{"formula": "Zr₃PdNiCuAl₃", "sg": "No. 174", "case": "neutral Pd antisite on the Al site (PdAl), 27-atom supercell, referenced to the pure elements", "xc": "PET-OMat-S (machine-learned potential)", "E_form [eV]": 0.16}
{"formula": "Ca₂GaSi", "sg": "No. 38", "xc": "HSE06", "density of states N(E) averaged over approximately EF ± 0.2 eV [states/eV per atom]": 0.213, "average vF [10⁵ m/s]": 6.014}
{"formula": "TaWMo₂S₈", "sg": "No. 6", "case": "neutral S vacancy (VS) (site 5 of 8), 24 atoms/cell", "xc": "rVV10", "density of states N(E) averaged over approximately EF ± 0.4 eV [states/eV per atom]": 0.354}
{"formula": "Hf₄ZrC₅", "sg": "No. 87", "case": "(110) slab, 15.5 Å thick film", "xc": "r²SCAN", "density of states N(E) averaged over approximately EF ± 0.2 eV [states/eV per atom]": 0.116}
{"formula": "Bi₂Sb₄S₃Te₆", "sg": "No. 8", "case": "two-dimensional structure, 1-layer", "xc": "HSE06+D3", "calculated energy band gap [eV]": 0.95}
{"formula": "RbO₂F₂", "sg": "No. 12", "xc": "LDA", "calculated energy band gap [eV]": 0.00}
{"formula": "Sc₂NiIn₂Sn₄", "sg": "No. 65", "case": "(100) slab, 8.5 Å thick film", "xc": "LDA", "density of states N(E) averaged over approximately EF ± 0.2 eV [states/eV per atom]": 0.687}
{"formula": "Ag₅Al", "case": "(101̄0) slab, thickness ≈ 9 Å, indexed as {11-20} in the underlying hexagonal cell", "xc": "r²SCAN", "work function Φ [eV]": 4.28}